When Ga$_2$SbP [#122] is calculated with HSE06+D3, the ω$_{max}$(Γ) in HSE06 without LO-TO splitting is 381 1/cm, the HSE06 intensity of the strongest IR band as a share of the total IR intensity is 30 %, the HSE06 I$_{IR}$ of the most intense line is 294 km/mol per formula unit, the total IR intensity per unit volume (HSE06) is 10.39 km/mol per Å³ and the HSE06 frequency of the most intense IR mode is 381 1/cm.

We ran DFT-r2SCAN on NiLa$_2$P$_2$ [#194] and found that its ρ$_{calc}$ is 5.89 g/cm^3, its energy above the convex hull of competing phases is 30 meV per atom, its cohesive energy is 5.32 eV/atom and its electronic density of states at the Fermi level N(E$_F$) is 0.27 per eV per atom.

When InCu$_2$BSe$_4$ [#82] is calculated with DFT-HSE06, the magnetization M is 0.00 μB/atom.

We ran DFT-r2SCAN on Rh$_6$Ho$_2$B [#225] (remark: 4f moments left out) and found that its magnetization M is 0.00 μB/atom.

When Mg3MoN4 [Pmn21] is calculated with DFT-r2SCAN, the lattice contribution to the thermal conductivity at 300 K, maximized over direction (Boltzmann equation, r2SCAN functional) is 42.95 W/(m K).

We ran Meep, on r2SCAN on ZrTe$_2$ [#164] and found that its 248 nm extinction ratio as a wire-grid polarizer is 31.4 dB and its TM transmittance of the wire-grid polarizer at 248 nm is 45 %.

When MgHgZn2S4 [I-42m] is calculated with r2SCANh, the computed smallest direct gap is 2.69 eV, the computed band gap including spin-orbit coupling is 2.67 eV, the ρ$_{calc}$ is 4.62 g/cm^3 and the energy above the convex hull of competing phases is 29 meV per atom.

We ran DFT-HSE06 on CrBaTeO$_6$ [#5] and found that its mean free path above which phonons carry half of the heat at 300 K (Boltzmann transport, HSE06) is 16.2 nm and its four-phonon scattering fraction for heat-carrying phonons at 300 K (BTE, HSE06) is 4.8 %.